Na7 O6 P1 (P2₁), element: Na, temperature: 600, vacancies: 2 by PET-MAD corrected by r2SCAN, by classical dynamics (remark: the mean slope of a curved Arrhenius plot) → activation energy of Na's diffusion with 2% of its sites empty, in dynamics under a potential corrected by DFT 0.52 eV